According to SCAN, Mg2HgZnTe4 (P3m1, trigonal) has a calculated E_g of 0.74 eV.
At the r²SCAN level, hcp Al (P63/mmc) (-1.6% uniaxial strain along [0001]) shows an electronic DOS in a window of about ±0.2 eV centered on the Fermi energy of 0.389 states/eV per atom and an average band velocity magnitude at E_F of 14.91 10⁵ m/s.
According to r²SCAN, IrMn3Ag2 (Pm, monoclinic) has an average volume per atom of 15.6 A^3/atom.
According to MACE-MPA-0 (machine-learned potential), Gd2CN2O2 (P-3m1, trigonal) has an average volume per atom of 14.9 A^3/atom.